crystal; system; functional; remark; result
H interstitial in amorphous In-Ga-Zn-O (In:Ga:Zn = 2:1:3); 162-atom sample no. 5, Fermi level at the conduction band minimum, against ½H2; HSE06 (relaxed in HSE06); "a learned potential made the glass; the activation energy is too high, to judge by measurements"; formation plus migration energy for long-range diffusion, from the lowest-energy site, charge state +1 0.19 eV
V_O in amorphous In-Ga-O (In:Ga = 1:5 at. ratio); 180-atom sample no. 3, Fermi level at the conduction band minimum, against ½O2; HISS; "a learned potential made the glass; not checked against measurements; corrected for the glass's own relaxation"; formation plus migration energy for long-range diffusion, from the lowest-energy site, charge state +2 5.52 eV